| formula | symmetry | case | functional | result |
|---|---|---|---|---|
| Mo₃Al | Pm3̄n | Mg incorporated on the Mo sublattice | r2SCAN | q_Bader(Mg) 1.57 e; local magnetic moment on Mg 0 μ_B; defect relaxation volume 3.3 Å^3; closest Mg-Mo contact 2.56 angstrom; closest Mg-Al contact 2.75 angstrom |
| molybdenum hemicarbide (Mo₂C) | Pbcn | Mg incorporated on the Mo sublattice | r2SCAN | q_Bader(Mg) 1.64 e; local magnetic moment on Mg 0 μ_B; defect relaxation volume 1.1 Å^3; closest Mg-C contact 2.16 angstrom |